Computed values

YScAl$_2$N$_4$ (Pmm2, #25), uniaxial [100] strain of -3%
functional: DFT (LDA)
volume: 10 Å³/atom

NbW3S3Se5 (Pm), +3.6% biaxial strain in the (001) plane
functional: GFN1-xTB (tight binding)
volume: 19 Å³/atom

Mg$_7$S$_5$Se$_2$ (I$\bar{4}$m2, #119)
functional: SevenNet-l3i5+D3(BJ) (machine-learned potential)
remark: without LO-TO splitting
highest zone-center phonon frequency: 398 cm-1

SrHfC$_4$ (C2/m, #12)
functional: PET-OMat-S (machine-learned potential)
volume: 14 Å³/atom

HfZr$_6$VN$_8$ (P2/m, #10)
functional: DFT-r2SCAN
remark: doubtful
volume: 12 Å³/atom

Si$_3$C$_2$Ge (P3m1, #156)
functional: AM05
remark: doubtful: it includes the strain energy of another functional's geometry
formation energy: 0.2 eV/atom

Co$_2$InP (P2$_1$, #4)
functional: DFT-PBEsol
density: 8.109 g/cm³
mean distance to the nearest neighbour: 2.233 Å
lattice constant a: 4.520 Å
lattice constant b: 4.514 Å
lattice constant c: 5.296 Å
β of the conventional cell: 92.15 °

Ba3HfTi2O9 (Pmm2), -1.6% uniaxial strain along [010]
functional: DFT-r2SCAN
energy relative to the unstrained cell: 3.054 meV/atom
uniaxial stress, positive in tension: -4.360 GPa

MnFeNiAl (F$\bar{4}$3m, #216)
functional: RPBE
largest spin moment on one atom: 2.799 μB

CdZnS$_2$ (P6$_3$mc, #186), (10$\bar{1}$0) plane strained biaxially by -2%
functional: MACE-MPA-0+D3(BJ) (machine-learned potential)
volume: 22 Å³/atom

RePtS2Te2 (Imm2), +2% biaxial strain in the (100) plane
functional: DFT-PBEsol
lattice constant a: 6.845 Å
lattice constant b: 7.747 Å
lattice constant c: 10.78 Å
density: 8.141 g/cm³
mean distance to the nearest neighbour: 2.462 Å
shortest distance from Re to its first shell of neighbours: 2.321 Å

SiO$_2$ (Cc, #9)
functional: vdW-DF-cx
mean electron effective mass: 0.55 m_e
experimental value: SiO2 (amorphous): electron mass = 0.5 m_e (film, tunnelling effective mass, thermally grown thin oxide, Fowler-Nordheim tunnelling)

Li2F (P-3m1), +1.6% uniaxial strain along [11-20]
functional: DFT-PBE
energy relative to the unstrained cell: 0.619 meV/atom
uniaxial stress, positive in tension: 0.988 GPa

rock-salt CaTe, uniaxial [001] strain of +2%
functional: DFT-PBEsol
calculated smallest direct gap: 2.462 eV

InAl$_3$Sb$_4$ (R3m, #160)
functional: DFT-PBE
lattice constant a: 4.473 Å
lattice constant c: 43.82 Å
density: 4.480 g/cm³
mean distance to the nearest neighbour: 2.710 Å

GeSnO4 (P-4m2)
functional: AM05
volume: 11 Å³/atom